DFT results

Compound; Case; Functional; Remark; Difference in gas-referenced transition-state energy between the covered and clean surfaces (covered − clean) [eV]
reaction Ru(EtCp)(dmpd)* + H* → Ru(dmpd)* + EtCpH* on Ru(0001) precovered with 10.1 H per nm²; 1.59 nm² cell, EtCpH: 1-ethylcyclopentadiene, dmpd: 2,4-dimethylpentadienyl; optB88-vdW//rev-vdW-DF2; "the same calculation in rev-vdW-DF2 missed its lab check on clean surfaces' barriers; the search may have missed a lower arrangement of the layer; the clean surface's value is doubtful; only an estimate, as no saddle converged; the clean surface's cell may differ in width; it binds differently on the clean surface"; 0.89
reaction H2* → 2 H* on Mo(110) precovered with 1.1 PhEt per nm²; 1.75 nm² cell, PhEt: ethylbenzene; optB88-vdW//rev-vdW-DF2; "the same calculation in rev-vdW-DF2 missed its lab check on clean surfaces' barriers; the clean surface's cell may differ in width"; 0.00
reaction Rh(cod)(Cp)* → Rh(cyclo[CH2CH2CHCHCH2CHCHCH])(Cp)* + H* on Rh(111) precovered with 10.2 H per nm²; 1.57 nm² cell, cod: 1,5-cyclooctadiene; RPBE//rev-vdW-DF2; -; 0.03
reaction Ir(MeCp)(chd)* → Ir(cyclo[C(CH2)CHCHCHCH])(chd)* + H* on Ir(111) precovered with 7.4 O per nm²; 1.61 nm² cell, chd: 1,3-cyclohexadiene; rev-vdW-DF2; "this method missed its lab check on clean surfaces' barriers; the barrier may be too high, as the path starts above the reactants' lowest state"; 0.62